Simulation summary

GGA-PBEsol run on MnPbTeO6 (11-20) surface (space group P312, #149), 10.2 Å film (remark: not the ground state) finished: net spin moment = 0.3 μB per atom